Calculated properties

## initially bare Si(111), with adatoms and rest atoms (2×2), then modified (added H: 2.6 per nm²), recoil ejection of SiH from the surface, whole SiH group kicked along the outward surface normal, 3 Si–Si bonds to the surface, group's Si atom 2.86 Å below the topmost atom, 1.54 nm² cell, 0 K
DFT (r2SCAN) results
mean length of its Si-Si bonds to the surface (before the kick): 2.37 Å
Si-H bond length within the group (before the kick): 1.49 Å
total Bader charge of the group (before the kick): 0.01 e